First-principles data

gas-phase ion-pair formation e⁻ + GeH3(NMe2) → GeH3⁻ + NMe2⁺ + e⁻
functional: r²SCAN-D4//ωB97X-D3(BJ)
remark: not checked against measurements; a ground state's spin is unsure; the ion is taken intact, though it has a lower isomer
minimum energy thermochemically required for the reaction at 0 K: 9.76 eV

dissociative electron ionisation of an isolated PH2(OH) molecule giving neutral PH(OH), H⁺ and 2 outgoing electrons
functional: PBE0-D3(BJ)//ωB97X-D3(BJ)
remark: not checked against measurements
minimum energy thermochemically required for the reaction at 0 K: 16.74 eV

dissociative electron capture by gaseous TiH2Cl2 to give TiHCl2⁻ and atomic hydrogen
functional: ωB97M-V//ωB97X-D3(BJ)
remark: not checked against measurements; unsure, as CCSD(T) disagrees
minimum energy thermochemically required for the reaction at 0 K: 0.23 eV

gas-phase ion-pair formation e⁻ + Ti(OiPr)2 → Ti(OiPr)⁺ + OiPr⁻ + e⁻
functional: B2GP-PLYP-D3(BJ)//ωB97X-D3(BJ)
remark: not checked against measurements
minimum energy thermochemically required for the reaction at 0 K: 9.27 eV

the gas-phase dissociative ionization e⁻ + FeBr(CO)3 → FeBr(CO)2 + CO⁺ + 2 e⁻
functional: ωB97M-V//ωB97X-D3(BJ)
remark: not checked against measurements; a ground state's spin is unsure
minimum energy thermochemically required for the reaction at 0 K: 14.75 eV

gas-phase ion-pair dissociation e⁻ + RuBr3 → RuBr2⁺ + Br⁻ + e⁻
functional: B2GP-PLYP-D3(BJ)//ωB97X-D3(BJ)
remark: not checked against measurements; a ground state's spin is unsure
minimum energy thermochemically required for the reaction at 0 K: 8.08 eV

the gas-phase dissociative ionization e⁻ + AlMe2(SiMe3) → AlMe(SiMe3)⁺ + CH3 + 2 e⁻
functional: PBE0-D3(BJ)//ωB97X-D3(BJ)
remark: not checked against measurements
minimum energy thermochemically required for the reaction at 0 K: 8.97 eV

gas-phase electron-impact dissociative ionization e + CF3CH2 → CF3⁺ + CH2 + 2e, parent molecule: 2,2,2-trifluoroethyl radical
functional: CCSD(T)//ωB97X-D3(BJ)
remark: not checked against measurements
minimum energy thermochemically required for the reaction at 0 K: 13.61 eV